Simulation summary

We ran LDA on W3MoS8 (P-6m2) ((0001)-plane biaxial strain: -1.5%) and found that its ΔE vs. the undeformed cell is 7.859 meV/atom and its average of the two in-plane principal stresses (tension taken as positive) is -5.090 GPa.

When InBP2 (R3m) is calculated with SCAN (remark: doubtful), the electronic DOS in a window of about ±0.2 eV centered on the Fermi energy is 0.032 states/eV per atom.

We ran RPBE on MgSn2O3 (P3m1) (remark: doubtful: the gap is so narrow that the bands may be inverted) and found that its mh* (harmonic average over directions) is 1.736 m_e.

When Nb6PtAl (Pm-3) is calculated with PBEsol, the volume is 16.9 Å^3/atom.